When NbPtSi (Pnma) is calculated with PBEsol, the calculated energy band gap is 0.0 eV. We ran TM on a neutral Au vacancy (next to 6 Au and 8 Mg) in Mg4Au3Ge (P4/mmm) (32-atom cell) (remark: doubtful) and found that its D(E) averaged from about 0.4 eV below to about 0.4 eV above EF is 0.275 states/eV per atom. We ran PBEsol on Ga2GeSe (I-42d, no. 122) and found that its B0 is 57 GPa. We ran r²SCAN on a neutral Rh-site vacancy (V_Rh) (14-fold site) in TaRh2 (P6_3/mmc, no. 194) (36-atom cell, Rh-rich) and found that its formation energy is 2.2 eV. We ran HSEsol on a (010) thin film of BaZnP (about 12 Å thick (on the ordered crystal's own axes), with Hg for the outermost Zn) and found that its ionization potential (IP) is 3.7 eV. We ran HISS on the (100) surface of TaAlB (Cmcm) (9.9 Å film) and found that its calculated energy band gap is 0.0 eV. When Ag2In2SO3 (Pm, no. 6) is calculated with r²SCAN (remark: doubtful: the cell and its end members may not have kept one structure), the mixing energy relative to AgInO2 and AgInS2 in the R-3m structure is 89.56 meV atom⁻¹. We ran r²SCAN on Y4InSe3 (I4/mmm, no. 139) and found that its D(E) averaged from about 0.4 eV below to about 0.4 eV above EF is 0.279 states/eV per atom, its Voigt–Reuss–Hill shear modulus is 43.09 GPa, its isotropic Young's modulus in the Voigt–Reuss–Hill (VRH) scheme is 107.5 GPa, its elastic constant C11 is 172.9 GPa, its elastic constant C12 is 21.83 GPa and its elastic constant C13 is 20.12 GPa. When a SrCuAsF(101) slab (P4/nmm, no. 129) (11.0 Å film) is calculated with PBEsol, the E_vac − EF is 2.9 eV. We ran HSE06 on a Ca5Mg4Y(110) slab (P4/mmm, no. 123) (5.5 Å film) (remark: doubtful: it includes the strain energy of another functional's geometry) and found that its surface energy γ is 0.5 J/m^2. When a Mn4FeNi5(110) slab (C2/m, no. 12) (7.7 Å film) is calculated with r²SCAN, the D(E) averaged from about 0.2 eV below to about 0.2 eV above EF is 0.352 states/eV per atom, the electron spin polarization in an energy window around EF is -20.51 % and the maximum site-projected spin moment is 4.089 μ_B. When a CaInF6(001) slab (Fm-3m, no. 225) (12.9 Å film) is calculated with HSE06, the E_vac − EF is 11.0 eV. We ran HISS on a La3Pd(100) slab (Pnma, no. 62) (3.6 Å film) and found that its calculated energy band gap is 0.0 eV. We ran r2SCAN+D3(BJ)-ATM on a free-standing 2D crystal of PdSe6I2 (P-1, no. 2) (1 layer) and found that its average electron effective mass is 1.08 mₑ. We ran r²SCAN on a MoRh5Ga4(110) slab (P4/mmm, no. 123) (8.1 Å film) and found that its D(E) averaged from about 0.2 eV below to about 0.2 eV above EF is 0.599 states/eV per atom. We ran r²SCAN on Ti2C (Fd-3m, no. 227) and found that its D(E) averaged from about 0.4 eV below to about 0.4 eV above EF is 0.495 states/eV per atom.